Calculations on a surface As atom (bonded to Ga, and to N of the adsorbate; 0.1 Å above the adsorbate-free surface's top heavy atom) beside reacted NF3 (split into FN (on As and Ga) and 2 × F (on Ga)) on bare GaAs (110) substrate (at a coverage of 0.74/nm²) with r2SCAN ΔSCF on r2SCAN+rVV10 geometries (remark: its lab check passed, but had no case like this; its calibration, in a metal, may not carry over; other products may be lower; less sure, as electrons probably drifted into a level that the hole pulls down) yield an As 3d5/2 BE (vs. E_vac of the adsorbate-free surface, one-point calibration to experiment) of 46.46 eV.